MS1 gives Ag3PtAu4Al8 in P1 (remark: doubtful: it includes the strain energy of another functional's geometry) an energy of mixing from AgAuAl2 and PtAuAl2 in the P-1 structure of 3.434 meV/atom. vdW-DF-C09 predicts that the (010) face of MoTa2W4 in Cm, no. 8 (d_slab = 6.7 Å) has a calculated band gap of 0.0 eV.